Calculated properties

[DFT (r2SCAN)] Au4Ag5 (I4/mmm), (100) surface, 8.6 Å film (remark: doubtful): shortest interatomic contact = 2.810 Å
[DFT (r2SCAN)] Ta2Mo2C3 (C2/m): shortest interatomic contact = 2.112 Å
[DFT-PBEsol] Au6In2Sn (C2/m): shortest interatomic contact = 2.813 Å
[DFT (r2SCAN)] Cu2RhSe4 (P2/m): shortest interatomic contact = 2.368 Å
[DFT (r2SCAN)] arsenopyrite-type IrN2: shortest interatomic contact = 1.425 Å
[hybrid DFT (HSE06)] Ba2TaN3 (C2/c): shortest interatomic contact = 1.903 Å
[DFT (r2SCAN)] Ca3IrSn3 (C2/m): shortest interatomic contact = 2.646 Å
[DFT (r2SCAN)] MgSc5Se6 (C2/m): shortest interatomic contact = 2.672 Å
[hybrid DFT (HSE06)] Cs2Zn2STe2 (C2/m): shortest interatomic contact = 2.303 Å
[DFT (r2SCAN)] In2TeMoO8 (Cmmm), (010) surface, 3.5 Å film (remark: doubtful: the cell's symmetry or starting geometry may have kept it from a lower structure): shortest interatomic contact = 1.905 Å
[DFT (r2SCAN)] Pd8AgGa2 (C2/m): shortest interatomic contact = 2.510 Å
[hybrid DFT (HSE06)] Cs5H4Br (C2/m): shortest interatomic contact = 3.153 Å